Simulation summary

BaPd2Pt6HgSi8 in P1 was studied in DFT (PBEsol), where its density equals 10.08 g/cm³, its energy above competing phases equals 46 meV/atom and its states at Fermi level equals 0.17 per eV per atom.

Within DFT (r2SCAN), MnPd14PtS16 in C2 is found to have a largest atomic moment of 4.10 μB, a magnetisation of 0.00 T, a size of the spin polarisation at Fermi level of 0.00 % and a lead of parallel spins over the best other order of -7 meV per magnetic atom.

A neutral O vacancy (V_O) in FeAsO4 in P3121 (O-rich) was studied in r2SCAN+rVV10, where its formation energy equals 2.7 eV.

Within r2SCAN+U+rVV10, orthorhombic Cs2MoO4 is found to have a density of 4.52 g/cm³ and an energy above competing phases of -149 meV/atom. In experiments on Cs2MoO4 (Pnma), the density is 4.38 g/cm³ (orthorhombic, 298 K).